Computed values

| Formula | Symmetry | Theory | Magnetic moment per atom [μ_B/atom] |
|---|---|---|---|
| InCoMn2N | P4/mmm | DFT (PBEsol) | 0.67 |